First-principles data

Eu2BiSb2 [Immm, No. 71] (at p = 2 GPa) was studied in DFT (PBEsol), where its longest Eu–X distance (X = first-shell neighbor) equals 3.314 Å and its relative change in volume ΔV/V0 equals -3.765 %.